DFT results

At the HSEsol level, Li₃TaZn₂As₄ (space group P4̄2m) (spin polarization neglected) shows a volume of 20.9 A^3/atom.

At the r2SCAN+U level, Na₂NiHfO₄ (space group P2/m) shows a volume of 11.3 A^3/atom.